Simulation summary

Compound, Space group, experiment, Functional, Result
TbNbO4, C2/c, -, DFT (PBE), density 6.85 g/cm³; energy above competing phases -96 meV/atom
rhombohedral CdVF₆, R3̄, -, DFT (r2SCAN), density 4.20 g/cm³; energy above competing phases -19 meV/atom; cohesive energy 4.27 eV/atom
Cu5Ti2I13, P1, -, DFT (r2SCAN), density 5.36 g/cm³; energy above competing phases 48 meV/atom; cohesive energy 2.76 eV/atom
Cs3Ag3P2, R-3m, -, DFT (PBE), density 4.93 g/cm³; energy above competing phases -63 meV/atom; cohesive energy 2.42 eV/atom
hexagonal Sc₃OsAl₅, P6̄2m, -, DFT (r2SCAN), density 4.66 g/cm³; energy above competing phases 96 meV/atom; cohesive energy 4.77 eV/atom; states at Fermi level 0.43 per eV per atom
monoclinic Tm₃NbO₇, Cm, -, DFT (PBE), density 8.23 g/cm³; energy above competing phases 38 meV/atom
orthorhombic Cu₂BeSiS₄, Pmn2₁, -, DFT (PBE), density 3.59 g/cm³; energy above competing phases 18 meV/atom; cohesive energy 4.04 eV/atom
cubic NbRhSn, F4̄3m, "density = 9.06 g/cm³ (AgAsMg type, powder, X-ray density)", DFT (r2SCAN), density 8.91 g/cm³; energy above competing phases -172 meV/atom; cohesive energy 5.59 eV/atom
RuH, Fm-3m, -, DFT (PBE), density 10.62 g/cm³; energy above competing phases 128 meV/atom; cohesive energy 4.39 eV/atom; states at Fermi level 0.58 per eV per atom
trigonal MnOs₂O₆, P321, -, DFT (r2SCAN), density 9.07 g/cm³; cohesive energy 5.40 eV/atom; states at Fermi level 0.02 per eV per atom
monoclinic FeRhF₈, C2/m, -, r²SCAN+U, density 4.01 g/cm³; energy above competing phases 80 meV/atom
orthorhombic ScAl, Cmcm, -, DFT (PBE), density 2.95 g/cm³; energy above competing phases 41 meV/atom; cohesive energy 4.19 eV/atom; states at Fermi level 1.15 per eV per atom